Crystal & Space group & Method & Enthalpy of mixing ΔH_mix from the F4̄3m end members ZrMnRhGe and HfMnRhGe [meV/atom] \\
\hline
HfZrMn₂Rh₂Ge₂ & P4̄m2 & DFT-r2SCAN & -0.329 \\